We ran r2SCAN+rVV10 with HSE06 band edges on a trigonal CaCd2As2(10-11)/rhombohedral KDyS2(10-14) junction (remark: 4f levels left out) and found that its valence offset (film less substrate) is 1.94 eV and its conduction offset (film less substrate) is -0.31 eV.
When Rh(001) in contact with berlinite-type AlPO4(10−12) is calculated with r2SCAN+rVV10, the spacing is 1.79 Å.
When Pt(111) in contact with SiO2(100) (rutile type) is calculated with r2SCAN+rVV10 (remark: this method failed a lab check: a work of adhesion's change between two substrates), the work of separation is 0.44 J/m², the work of adhesion (at most twice the metal's surface energy) is 0.44 J/m² and the contact angle is 142 degrees.
When Re(0001) in contact with Sr-ended orthorhombic perovskite-type SrHfO3(101) is calculated with r2SCAN+rVV10, the spacing is 2.63 Å.
We ran r2SCAN with HSE06 band edges on YCu2 on GaN(0001) (remark: this method failed its lab check) and found that its electron barrier is 1.09 eV and its hole barrier is 2.06 eV.
When Re in the Ta matrix (T = 700 K) is calculated with r2SCAN, the free energy of segregation to grain boundaries is -0.111 eV, the segregation energy at the deepest site is -0.033 eV and the volume added per dissolved atom is -4.398 Å³.
When the ZnO(000-1)–TaCo2Ga interface is calculated with r2SCAN, the interface energy is 0.67 J/m².
When TiSi2(010) [Cmcm] on a monoclinic Nb2O5(111) substrate is calculated with r2SCAN+rVV10 with HSE06 band edges (remark: this method failed a lab check: a barrier's change between two metals on one substrate), the electron barrier is 0.48 eV and the hole barrier is 3.63 eV.